DD-RSH-CAM with spin-orbit coupling gives sodium lanthanum hafnium oxide (NaLaHf2O6) [Pmn21] a calculated bandgap difference (lowest direct − fundamental, DD-RSH-CAM) of 0.00 eV.
DD-RSH-CAM with spin-orbit coupling predicts that zircon-type TaBO4 has a calculated bandgap difference (lowest direct − fundamental, DD-RSH-CAM) of 0.05 eV.
DD-RSH-CAM with spin-orbit coupling predicts that tin niobium oxide (SnNb2O6) [C2/c] has a calculated bandgap difference (lowest direct − fundamental, DD-RSH-CAM) of 0.15 eV.
DD-RSH-CAM with spin-orbit coupling gives double perovskite BiNaCs2Cl6 a calculated bandgap difference (lowest direct − fundamental, DD-RSH-CAM) of 0.34 eV.
DD-RSH-CAM with spin-orbit coupling gives AlMg2Sr2LiN4 [P21/m] a calculated bandgap difference (lowest direct − fundamental, DD-RSH-CAM) of 0.05 eV.
DD-RSH-CAM with spin-orbit coupling predicts that LuBaHO2 [Imma] has a calculated bandgap difference (lowest direct − fundamental, DD-RSH-CAM) of 0.58 eV.
DD-RSH-CAM with spin-orbit coupling gives Ga2Cu2Li4Cs4Se5S3 [P1] a calculated bandgap difference (lowest direct − fundamental, DD-RSH-CAM) of 0.00 eV.
DD-RSH-CAM with spin-orbit coupling predicts that HfRb2O2F2 [I4/mmm] has a calculated bandgap difference (lowest direct − fundamental, DD-RSH-CAM) of 0.55 eV.
DD-RSH-CAM with spin-orbit coupling predicts that MgCdAlSi2N5 [P21] has a calculated bandgap difference (lowest direct − fundamental, DD-RSH-CAM) of 0.37 eV.
DD-RSH-CAM with spin-orbit coupling gives strontium tungsten oxide (Sr3WO6) [P21/c] a calculated bandgap difference (lowest direct − fundamental, DD-RSH-CAM) of 0.21 eV.
DD-RSH-CAM with spin-orbit coupling gives sodium palladium selenide (Na2PdSe2) [Cmc21] a calculated bandgap difference (lowest direct − fundamental, DD-RSH-CAM) of 0.56 eV.
DD-RSH-CAM with spin-orbit coupling gives tin sulfide (SnS) [R3] a calculated bandgap difference (lowest direct − fundamental, DD-RSH-CAM) of 0.06 eV.
DD-RSH-CAM gives cristobalite-type PON [I212121] a calculated bandgap difference (lowest direct − fundamental, DD-RSH-CAM) of 0.64 eV.
DD-RSH-CAM gives β-V2O5 [P21/m] a calculated bandgap difference (lowest direct − fundamental, DD-RSH-CAM) of 0.32 eV.
DD-RSH-CAM with spin-orbit coupling predicts that osmium zirconium silicide (Os2ZrSi) [Fm-3m] has a calculated bandgap difference (lowest direct − fundamental, DD-RSH-CAM) of 0.57 eV.
DD-RSH-CAM with spin-orbit coupling gives Al3Li3SbAsTe2Br2 [Pmm2] a calculated bandgap difference (lowest direct − fundamental, DD-RSH-CAM) of 0.00 eV.